Simulation summary

Hg3Cd5Se6Te2 (P1, no. 1), Te-site As (As_Te) (next to 2 Cd and 2 Hg), sublattice concentration 1/4 by HSE06 -> ΔE_sub 1.63 eV
VTiO4(1 1 0) (Pmma, no. 51), film thickness 7.9 Å by HSE06 -> largest atomic spin magnetic moment 1.400 μ_B